{"compound": "Pb2Tl2TeO6", "space_group": "C2/m", "method": "r2SCAN shifted to the HSE06 gap", "refractive index at 589 nm (at 50° from c)": 2.37, "refractive index at 589 nm (along b)": 2.45, "refractive index at 589 nm (at 37° from a)": 2.45}